Calculated properties

CaCuTeF [P4/nmm], biaxial ε∥ = -0.75%, (001) plane; vdW-DF3-opt2; energy relative to the unstrained structure 0.771 meV per atom; half-trace of the in-plane stress tensor (compression negative) -0.723 GPa
zinc blende MgSe [F-43m], biaxial ε∥ = +2.4%, (111) plane; r²SCAN; energy relative to the unstrained structure 8.433 meV per atom; half-trace of the in-plane stress tensor (compression negative) 2.095 GPa
CsPbInCl6 [P312], -2.4% uniaxial strain along [11-20]; MACE-MPA-0 (machine-learned potential); energy relative to the unstrained structure 0.788 meV per atom; stress along the uniaxial loading direction (positive for tension) -0.251 GPa
beta-BeO, (110) biaxial strain, ε∥ = +2%, ε⊥ = 0; PET-OMat-S (machine-learned potential); energy relative to the unstrained structure 8.944 meV per atom; half-trace of the in-plane stress tensor (compression negative) 9.388 GPa
SrCO3 [R3m], -0.75% uniaxial strain parallel to [0001]; SCAN; energy relative to the unstrained structure 0.253 meV per atom; stress along the uniaxial loading direction (positive for tension) -0.329 GPa
Sc2PbSnO6 [R3], biaxial ε∥ = +2%, (0001) plane; optB88-vdW; energy relative to the unstrained structure 9.098 meV per atom; half-trace of the in-plane stress tensor (compression negative) 5.630 GPa
GaAlB3N5 [R3m], biaxial ε∥ = +1.5%, (0001) plane; PBEsol; energy relative to the unstrained structure 6.609 meV per atom; half-trace of the in-plane stress tensor (compression negative) 8.769 GPa
NaHf2N3 [P-3m1], biaxial ε∥ = +1%, (0001) plane; PET-MAD-S 1.6 (machine-learned potential); energy relative to the unstrained structure 3.640 meV per atom; half-trace of the in-plane stress tensor (compression negative) 4.654 GPa
wurtzite CdSe, biaxial ε∥ = +1%, (10-10) plane; Stillinger-Weber (force field); energy relative to the unstrained structure 1.842 meV per atom; half-trace of the in-plane stress tensor (compression negative) 1.047 GPa
InGaBP3 [P63mc], biaxial ε∥ = -3%, (0001) plane; r²SCAN; energy relative to the unstrained structure 21.12 meV per atom; half-trace of the in-plane stress tensor (compression negative) -6.244 GPa
orthorhombic ZnSiN2 [Pna21], +5.4% shear strain between [001] and [100]; PBEsol; energy relative to the unstrained structure 8.838 meV per atom; shear component of the stress tensor 5.106 GPa
3R-MoSe2, -3% uniaxial strain parallel to [11-20]; r2SCAN+D3(BJ); energy relative to the unstrained structure 10.86 meV per atom; stress along the uniaxial loading direction (positive for tension) -5.835 GPa
Cs3TeO4F [P-43m], (111) biaxial strain, ε∥ = +3%, ε⊥ = 0; PBEsol; energy relative to the unstrained structure 6.911 meV per atom; half-trace of the in-plane stress tensor (compression negative) 1.299 GPa
Ge4Si3C [Pm], -1.2% biaxial strain in the (100) plane; HSE12; energy relative to the unstrained structure 3.897 meV per atom; half-trace of the in-plane stress tensor (compression negative) -2.854 GPa
KRb3Pt2H4 [P-4m2], -1.6% uniaxial strain along [100]; AM05; energy relative to the unstrained structure 0.599 meV per atom; stress along the uniaxial loading direction (positive for tension) -0.415 GPa
TiFe2Co2Au [Imm2], biaxial ε∥ = -1%, (001) plane; EAM (force field); energy relative to the unstrained structure 2.020 meV per atom; half-trace of the in-plane stress tensor (compression negative) -2.490 GPa
zinc blende HgSe [F-43m], biaxial ε∥ = +2%, (110) plane; PBEsol+D3; energy relative to the unstrained structure 4.452 meV per atom; half-trace of the in-plane stress tensor (compression negative) 1.414 GPa
Al2PAs [P3m1], biaxial ε∥ = -2.4%, (0001) plane; PET-OMAD-S (machine-learned potential); energy relative to the unstrained structure 13.75 meV per atom; half-trace of the in-plane stress tensor (compression negative) -4.313 GPa
Ru, +1% uniaxial strain parallel to [1-100]; GFN1-xTB (tight binding); energy relative to the unstrained structure 1.808 meV per atom; stress along the uniaxial loading direction (positive for tension) 3.479 GPa
ZnO, +0.5% uniaxial strain parallel to [1-100]; optB88-vdW; energy relative to the unstrained structure 0.113 meV per atom; stress along the uniaxial loading direction (positive for tension) 0.569 GPa
Zn5S2SeTe2 [R3m], +1.5% uniaxial strain parallel to [1-100]; Stillinger-Weber (force field); energy relative to the unstrained structure 1.945 meV per atom; stress along the uniaxial loading direction (positive for tension) 1.716 GPa
Mg2GaPN4 [Pmn21], biaxial ε∥ = +1.6%, (001) plane; r²SCAN; energy relative to the unstrained structure 6.159 meV per atom; half-trace of the in-plane stress tensor (compression negative) 5.458 GPa
MgAgAl4 [C2/m], biaxial ε∥ = +2.4%, (001) plane; PET-OMat-S (machine-learned potential); energy relative to the unstrained structure 4.203 meV per atom; half-trace of the in-plane stress tensor (compression negative) 1.478 GPa
Li2CdGeSe2Te2 [Fmm2], (010) biaxial strain, ε∥ = +2%, ε⊥ = 0; LDA; energy relative to the unstrained structure 4.704 meV per atom; half-trace of the in-plane stress tensor (compression negative) 1.474 GPa